First-principles data

Co (Fm3̄m), under (111)[1̄1̄2] shear, all other stress components relaxed
functional: DFT (PBEsol)
minimum acoustic wave modulus ρv_min² (14% shear strain): 11.1 GPa